TaS₂, sheet, 2L, parallel, top-layer S over bottom-layer Ta; LDA (VWN); density of states N(E) averaged over approximately EF ± 0.2 eV: 0.744 states/eV per atom